First-principles data

[HISS] Ta3ReS6Se2 (Imm2), -3% biaxial strain in the (010) plane: electronic DOS in a window of about ±0.4 eV centered on the Fermi energy = 0.264 states/eV per atom